[r²SCAN+U] Na2SrPuF8 in I-4m2: net moment = 0.33 μB per atom
[r²SCAN+rVV10] rubidium lithium cerium selenide RbLiCe2Se4 in Cmcm: net moment = 0.00 μB per atom
[r2SCAN] inverse Heusler Mn2CoSi in F-43m: net moment = 0.75 μB per atom
[r2SCAN] PuMgBe2H8 in P-3: net moment = 0.50 μB per atom
[r2SCAN] intermetallic Ti5Rh6Al in Immm: net moment = 0.00 μB per atom
[r²SCAN+rVV10] RbLiNpSe3 in Cmcm: net moment = 0.00 μB per atom
[r²SCAN+U] Ni3OF5 in Pm: net moment = 0.00 μB per atom
[r²SCAN+U] lithium cobalt chromium oxide Li3Co3CrO8 in C2/m: net moment = 0.00 μB per atom
[r²SCAN+U] FeP4O12 in Pnma: net moment = 0.00 μB per atom
[r²SCAN+U] silver iron neptunium oxide Ag2FeNpO6 in C2/m: net moment = 0.00 μB per atom
[r²SCAN+rVV10] strontium protactinium plutonium arsenide Sr3Pa2PuAs6 in C2/m: net moment = 0.50 μB per atom
[r²SCAN+U] calcium manganese oxide CaMn2O4 in P21/m: net moment = 0.00 μB per atom